With SevenNet-0 (machine-learned potential), we obtain for CaPdF<sub>6</sub> (No. 225) (remark: without LO-TO splitting) an ω<sub>max</sub>(Γ) of 583 cm-1.
With HSE12s, we obtain for Cd<sub>3</sub>PClI<sub>2</sub> (No. 6) (remark: without LO-TO splitting) an ω<sub>max</sub>(Γ) of 340 cm-1.